Simulation summary

At the hybrid DFT (HSE06) level, BaCa8As5P in P1 (remark: doubtful: it includes the strain energy of another functional's geometry) shows a ΔE_mix vs. R-3 BaCa8As6 and R-3 BaCa8P6 of 1.083 meV atom⁻¹.